{"compound": "lithium samarium thulium selenide (Li2SmTmSe4)", "space_group": "No. 10", "method": "DFT (r2SCAN)", "volume per atom [Å³ per atom]": 23.3}
{"compound": "monoclinic indium monoselenide", "method": "r2SCAN+rVV10", "volume per atom [Å³ per atom]": 26.6}
{"compound": "intermetallic Y2FeCo", "space_group": "No. 38", "method": "DFT (r2SCAN)", "volume per atom [Å³ per atom]": 21.4}
{"compound": "intermetallic Pd2Pt6In", "space_group": "No. 12", "method": "DFT (r2SCAN)", "volume per atom [Å³ per atom]": 15.6}